Calculated properties

r2SCAN predicts that DyPd2Sn (Fm-3m) has a plasma frequency ω_p of 4.5 eV, a ⟨v_F²⟩^(1/2) of 0.57 ×10⁶ m/s, an Allen–Dynes logarithmically averaged phonon energy of 4.3 meV, a ħω̄_2 of 6.1 meV, an electron-phonon coupling constant λ times mean square phonon energy of 58 meV² and a median phonon energy weighted by α²F(ω)/ω of 3.7 meV.

r2SCAN gives tetragonal AgCu₂PS₄ (I4̄2m, tetragonal) (remark: signs depend on the cell's orientation) a piezoelectric strain constant d14 of -11.8 pC/N and a piezoelectric strain constant d36 of -3.5 pC/N.